First-principles data

TASK gives trigonal Li₂BaSrSb₂(112̄0) in P3̄m1 (4.8 Å film) an EA of 0.71 eV. DFT-r2SCAN predicts that monoclinic Na₆LaLuAs₄ in C2/m (remark: doubtful: it includes the strain energy of another functional's geometry) has an E_form of -0.83 eV atom⁻¹.